Calculated properties

Compound & Space group & Functional & Lattice thermal conductivity at 300 K by Slack's formula [W/(m K)] & observed \\
\hline
O$_{9}$Ta$_{2}$V$_{4}$ & P$\bar{3}$c1 & Slack's formula on r2SCAN's elastic constants & 2.8 & - \\
Cs$_{2}$CuNbTe$_{4}$ & Pca2$_{1}$ & Slack's formula on r2SCAN's elastic constants & 0.2 & - \\
CoCuHf$_{2}$Sn$_{2}$ & P$\bar{4}$m2 & Slack's formula on r2SCAN's elastic constants & 19.3 & - \\
BiMnO$_{4}$Pb & P2$_{1}$/c & Slack's formula on r2SCAN+U's elastic constants & 0.6 & - \\
Cs6K4Pd3Pt2C10 & Cm & Slack's formula on r2SCAN's elastic constants & 0.2 & - \\
ζ-V2O5 & C2/m & Slack's formula on r2SCAN+U's elastic constants & 3.3 & V2O5 (Pmmn): thermal conductivity 4.4 W/(m K) (298 K) \\
LuNdO$_{6}$Sc$_{2}$ & Pmc2$_{1}$ & Slack's formula on r2SCAN's elastic constants & 7.3 & - \\
Cs$_{7}$Cu$_{7}$O$_{16}$ & C2/m & Slack's formula on r2SCAN+U's elastic constants & 0.1 & - \\